DFT results

crystal & space group & case & method & remark & result \\
\hline
adsorbed iridium cluster of 5 atoms on the clean Ti-terminated TiN(111) surface & - & most stable cluster geometry obtained, surface reaction not included & PBEsol & the same calculation in r2SCAN+rVV10 missed its lab check; includes a change of the slab's own moment; a larger cell may hold a lower, longer shape; the program warned about an electronic state; the slab's magnetism may be an artefact & average adatom–adatom binding energy per atom of the cluster, isolated-adatom reference (positive = attractive) 0.05 eV; detachment energy of one atom to an isolated adatom 0.06 eV \\
ruthenium aluminide & Pm-3m, cubic & (210) slab, miscut from (110), not reconstructed, second most favorable edge in PBEsol at the middle of the chemical potential range, most undercoordinated atom Ru with 8 neighbors, 0.5 Al atoms per period short of the bulk-plus-terrace count & r²SCAN+rVV10 on rescaled PBEsol geometries & not checked against measurements; run without spin, though a magnetic state lies lower & surface energy per unit area (chemical potentials midway between the pure elements' limits) 3.63 J/m2 \\
gaseous GeMe3(CF3) & - & name: trimethyl(trifluoromethyl)germane & ωB97M-V without VV10//ωB97X-D3(BJ) & - & dipole moment μ 3.18 D \\
Si(111), with one H on each top Si atom & - & etch step (*Si)GeCl3 + Cl(g) → *Si• + GeCl4(g) (Cl• breaking the last Ge-Si back bond, from the Ge side), 1.15 nm² cell & HSE06-D3(BJ)//r²SCAN+rVV10 & not checked against measurements; its electronic state is in doubt; without the halogen atom's spin-orbit coupling & ΔE from separated reactants to adsorbed products, prior to desorption -1.17 eV \\
non-crystalline SiC hydrogenated to 42 at.% H (cell formula Si40C44H60) & - & reaction Si-H + HCl → Si-Cl + H2 of one molecule with one Si-H bond, at one 1.49 Å bond picked for a low transition state and for a low product, with the attacked Si bonded to 1 H and 3 C, and the leaving H to 1 Si, at the transition state & r²SCAN+rVV10 & the glass is a bond-switching model & Bader charge on the attacked Si atom 2.72 e; Bader charge on the leaving H atom -0.34 e; net atomic charge of the molecule's Cl from Bader analysis -0.67 e; net atomic charge of the transferred H from Bader analysis 0.21 e \\
the gas-phase dissociative electron attachment e⁻ + VOF2 → VOF⁻ + F & - & - & CCSD(T)//ωB97X-D3(BJ) & not checked against measurements; some of this molecule's thresholds have a large triples correction & thermochemical threshold at 0 K 4.22 eV \\
interstitial hydrogen in amorphous InGaZnO4 & - & 168-atom supercell, sample 2 & HSE06 & a learned potential made the glass; not checked against measurements; the RPA puts such levels lower in energy & +1/-1 charge-state transition level measured downward from the CBM (each charge at its preferred site, non-hydride configurations excluded at -1) -0.79 eV; (+1/-1) charge transition level below the conduction band minimum, between the most stable site of each charge state -0.70 eV \\
gaseous Sb(NMe2) & - & name: (dimethylamido)antimony & ωB97M-V without VV10//ωB97X-D3(BJ) & not checked against measurements; a ground state's spin is unsure & static isotropic electronic polarizability α_iso 12.5 Å^3 \\
3C-silicon carbide & - & lead substitutional on carbon (Pb(C)) & r2SCAN & this charge state isn't settled & Bader charge of the Pb atom in charge state +3 -0.38 e; Bader charge of the Pb atom in charge state +2 -0.78 e \\
gas-phase reaction HfCl(NH2)3 → HfCl(NH2)2 + NH2 & - & - & ωB97M(2)//PBE0-D3(BJ) & not checked against measurements & bond strength as the dissociation enthalpy at T = 298 K 447.8 kJ/mol \\
the gas-phase reaction Ta(NMe2)5 + HF → TaF(NMe2)4 + HNMe2 & - & - & ωB97M-V//PBE0-D3(BJ) & not checked against measurements; the reactants first form a complex; the barrier from the reactants' complex may be much higher & ΔH‡ (298 K), one step, relative to separated reactants -38.2 kJ/mol; single-step activation free energy from separated reactants at 298 K and 1 bar 4 kJ/mol; single-step activation free energy from separated reactants at 500 K and 1 bar 34 kJ/mol; single-step activation free energy from separated reactants at 700 K and 1 bar 64 kJ/mol \\
wurtzite-structure GaN with 33.3% of its cation sites occupied by Y & - & zero stress, one Ga32Y16N48 special quasirandom structure (SQS), single-domain & LDA & the same calculation in r2SCAN+rVV10 missed its lab check & piezoelectric coefficient d33 18.6 pm/V; piezoelectric coefficient d31 -8.1 pm/V; piezoelectric coefficient d15 -6.3 pm/V; d33,f piezo coefficient of a clamped thin film (c-axis direction) 9.27 pm/V \\
fluorinated m-HfO2(-111) (18.3 F/nm²) & - & one impact of a neutral 5 eV F atom, incident along the normal, on a line that passes 1.14 Å from F 1.0 Å above the top and 1.30 Å from Hf 0.5 Å below the top, slab at 0 K, at the moment of the greatest force on the projectile & r2SCAN & not checked against measurements; one trajectory, not a mean & potential energy with respect to the substrate at rest and the projectile at infinite separation 1.18 eV \\
CH2CCHCCH adsorbed on Al/Co-terminated CoAl(110) & - & - & r²SCAN+rVV10//rev-vdW-DF2 & the same calculation in rev-vdW-DF2 missed its lab check; the slab's lower magnetic state isn't used & adsorption energy E_ads (negative = bound) -5.05 eV; E_f (vs. CH4(g), H2(g)) 5.29 eV \\
distorted, bare (100) slab of cubic TaN & - & N atom (bonded to 2 C, and to Ta of the surface) of intact adsorbed pyridine, surface concentration Γ = 0.65 nm⁻² & r²SCAN on r²SCAN+rVV10 geometries & the thin slab distorts; the surface is metastable, as it has a lower form & ground-state Bader charge of N -1.30 e; QTAIM charge of N in the presence of the core hole, including the hole's charge -1.22 e; ΔN_Bader of the adsorbate (core-hole state minus ground state, overestimates charge transfer) 0.62 \\
clean tungsten (110) surface & - & tetrakis(tert-butoxo)hafnium adsorbed on a full inhibitor layer of acetylacetone (enol) (bound by Hacac → C5H7O2* + ½ H2; 2.7 per nm²), 1.48 nm² surface unit cell & transition-state theory on r²SCAN+rVV10 & not checked against measurements; with estimated vibrations & lg(k_des/s⁻¹), molecular desorption, T = 150 °C 11.7 \\
Cu65Al35 with an amorphous structure & - & melt-and-quench structure, atoms held fixed & r²SCAN + Kubo-Greenwood on PBEsol geometries & this method missed its lab check on glasses; one sample is partly crystalline; a learned potential made the glass & residual electrical resistivity 75.3 μΩ-cm \\
the gas-phase dissociation Ni(O)H → NiH + O & - & - & B2GP-PLYP-D3(BJ)//ωB97X-D3(BJ) & not checked against measurements; a ground state's spin is unsure; spin-contaminated & D_0 3.12 eV \\
gas-phase dissociative ionization e⁻ + InMe2(NHtBu) → InMe2 + NHtBu⁺ (rearranged) + 2 e⁻ & - & - & B2GP-PLYP-D3(BJ)//ωB97X-D3(BJ) & not checked against measurements & thermochemical threshold at 0 K 7.96 eV \\
Zr-Rh-In compound Zr5Rh2In4 & Pbam, orthorhombic & r2SCAN cell and atomic positions, with b > a > c & PBEsol + Boltzmann transport with a constant relaxation time & the same calculation in r2SCAN missed its lab check on Hall coefficients for a constant mean free path; so anisotropic that a polycrystal's value can lie far from the mean & low-field ordinary Hall constant at 295 K for a field applied along the a direction (positive if hole-like) -10.5 ×10⁻¹⁰ m³/C; weak-field ordinary Hall coefficient at 295 K with the magnetic field along the b axis -4.21 ×10⁻¹⁰ m³/C; normal Hall coefficient at 295 K in a weak magnetic field parallel to c (negative for n-type conduction) -41.0 ×10⁻¹⁰ m³/C; low-field ordinary Hall constant at 295 K, averaged over field directions (positive if hole-like) -18.5 ×10⁻¹⁰ m³/C \\
vacuum-separated HfO2 (101) slab containing 6 cation planes and constructed from the tetragonal structure (space group P42/nmc) & - & indexed on a 3.6 × 3.6 × 5.2 Å cell, bare, doped with 1 Ta for Hf and 1 N for O per 45 Å² cell, dopants in the middle layers & r²SCAN+rVV10 & not checked against measurements; the doped film is only metastable & shortest Ta–N distance 1.89 Å; average bond vector change in regions remote from the dopants 0.04 Å \\
amorphous indium-zinc oxide (5:1 In:Zn) & - & O atom (bonded to 3 In and 1 Zn at 2.13 to 2.19 Å), undefected host, quenched structure no. 2 & r2SCAN & such values missed their lab check; a learned potential made the glass & C_Q(¹⁷O) 3.11 MHz; EFG asymmetry parameter η 0.55 \\
interstitial C at the coincidence interface of tetragonal MoSi2(110) with N-terminated TiN(111) & - & one impurity atom per 0.71 nm², near-coincidence match of 4:9 surface cells, in-plane rotation 0.1°, misfit accommodated by straining TiN 0.9% and 0.6% & r2SCAN & not checked against measurements; an idealized interface, with no sites tried inside the TiN; the fracture surfaces are metastable & ΔE_FS of an interstitial solute, bulk MoSi2 site to TiN fracture surface (negative if bound) -3.52 eV \\
Lu-Ru compound Lu3Ru & Pnma, orthorhombic & r2SCAN cell and atomic positions, with b > a > c & LAK & - & areal ballistic conductance for transport normal to the (111) plane 0.183 ×10¹⁵ S/m² \\